First-principles data

YAg3In2 (space group P-3m1) was studied in r2SCAN, where its shear modulus G equals 21 GPa and its elastic modulus (E) equals 57 GPa.
Within r2SCAN, B19 MoIr (space group Pmma) is found to have a shear modulus G of 182 GPa and an elastic modulus (E) of 462 GPa.
Within r2SCAN, AgAl3NaSi (space group P4/nmm) is found to have a shear modulus G of 30 GPa and an elastic modulus (E) of 77 GPa.
Within r2SCAN+rVV10, Bi2HfO4S (space group P2_1/c) is found to have a shear modulus G of 38 GPa and an elastic modulus (E) of 104 GPa.
Within r2SCAN+rVV10, Ge5Sc2Te9 (space group P31m) is found to have a shear modulus G of 16 GPa and an elastic modulus (E) of 41 GPa.
Ge4In3Ir3 (space group Im-3m) was studied in r2SCAN, where its shear modulus G equals 56 GPa and its elastic modulus (E) equals 147 GPa.
Within r2SCAN+rVV10, NbTeI3 (space group P2/c) is found to have a shear modulus G of 6 GPa and an elastic modulus (E) of 16 GPa.
F13O2V3 (space group P2_1/m) was studied in r2SCAN+U+rVV10, where its shear modulus G equals 9 GPa and its elastic modulus (E) equals 22 GPa.
Tm2PdSi3 (space group P6/mmm) was studied in r2SCAN, where its shear modulus G equals 69 GPa and its elastic modulus (E) equals 172 GPa.
Within PBEsol, Cs2Pd (space group Fm-3m) is found to have a shear modulus G of 4 GPa and an elastic modulus (E) of 11 GPa.
Be2ZnAs2 (space group P-4m2) was studied in r2SCAN, where its shear modulus G equals 44 GPa and its elastic modulus (E) equals 110 GPa.
Within r2SCAN, magnesium cobaltite (space group P4_122) is found to have a shear modulus G of 85 GPa and an elastic modulus (E) of 223 GPa.
K2LiO4V (space group P2_1) was studied in r2SCAN, where its shear modulus G equals 11 GPa and its elastic modulus (E) equals 29 GPa.
Co6FeSi3 (space group P2_1/m) was studied in r2SCAN, where its shear modulus G equals 105 GPa and its elastic modulus (E) equals 274 GPa.
Cu4S5Si (space group I-4) was studied in r2SCAN, where its shear modulus G equals 30 GPa and its elastic modulus (E) equals 82 GPa.
Within r2SCAN+rVV10, MgZnSe2 (space group P-4m2) is found to have a shear modulus G of 22 GPa and an elastic modulus (E) of 58 GPa.
Within r2SCAN, demicheleite-(I) (bismuth thioiodide) is found to have a shear modulus G of 8 GPa and an elastic modulus (E) of 20 GPa.
HgNi3O2(TeO3)2 (space group R-3m) was studied in r2SCAN+U, where its shear modulus G equals 38 GPa and its elastic modulus (E) equals 100 GPa.
Within r2SCAN, Al2AsGe (space group P-4m2) is found to have a shear modulus G of 29 GPa and an elastic modulus (E) of 77 GPa.
Within r2SCAN, Li3Sn4Zn2 (space group P6_3/mmc) is found to have a shear modulus G of 15 GPa and an elastic modulus (E) of 41 GPa.
BBe16C7 (space group R3m) was studied in r2SCAN, where its shear modulus G equals 178 GPa and its elastic modulus (E) equals 408 GPa.
Within r2SCAN, Ag7Br7Cl2O2Y2 (space group I4/mmm) is found to have a shear modulus G of 14 GPa and an elastic modulus (E) of 38 GPa.
Within r2SCAN, Cu7Mn (space group I4/mmm) is found to have a shear modulus G of 55 GPa and an elastic modulus (E) of 148 GPa.
Within r2SCAN, As11Si15 (space group P2/m) is found to have a shear modulus G of 17 GPa and an elastic modulus (E) of 40 GPa.